First-principles data

1. PbGe7 in Pmm2, #25: GFN1-xTB (tight binding) near-Fermi-level density of states (DOS, window half-width ≈ 0.2 eV) 0.051 states/eV per atom